| Crystal | Space group | Case | Theory | Remark | Result |
|---|---|---|---|---|---|
| cubic WO3 | #221 | under biaxial strain of -0.75% in the (110) plane | rVV10 | doubtful | hole effective mass (harmonic mean over directions) 1.759 mₑ |
| Y3InC | Pm-3m | - | PET-OMat-S (machine-learned potential) | without LO-TO splitting | top zone-centre optical mode 317 cm-1 |